Simulation summary

a mean-field microkinetic model on r2SCAN+rVV10//rev-vdW-DF2 (worse than guessing on published processes) run on thermal ALD of Rh on Rh(211) from Rh(CH2CHCHCH2)Cp, then H2O, doses: 10 Pa for 2 s then 100 Pa for 10 s, with 5 s purges (remark: this model missed its lab check; every site acts as a step edge in the model; the precursor already loosens a ligand as it lands; the model has no sink for the precursor's carbon, so any that stays limits growth; the slab's lower magnetic state isn't used; self-limited growth) finished: net growth per cycle of rhodium at a deposition temperature of 300 °C = 2.9 atoms/nm², net growth per cycle of rhodium at a deposition temperature of 400 °C = 2.8 atoms/nm²